Calculated properties

Q: What does r²SCAN on HSE06 geometries give for O on N's site next to Ti on Al's site in wurtzite AlN (P63mc) (charge +1, spin 1/2, about Cs symmetry, nucleus: Al with 4 N at 1.89 to 1.90 Å, 3.18 Å from the atom with the most spin, mean of 2 alike) (remark: the isotropic part lacks core polarization)?
A: The ²⁷Al isotropic hyperfine coupling constant is 4.51 MHz and the axial part b of the aluminum-27 hyperfine interaction (A∥ = A_iso + 2b) is 0.70 MHz.

Task: estimate the rev-vdW-DF2 result for SiFI2* dissociation to SiFI* + I* on the CoSi2(110) surface exposing both Co and Si (remark: this method missed its lab check).
Answer: energy barrier for the surface reaction from the adsorbed initial state 0.11 eV